tetragonal tungsten oxytetrafluoride (space group I4), V(F) center; r2SCAN+rVV10 with HSE06 band edges; emission width at 300 K (hole capture at charge 0): 0.74 eV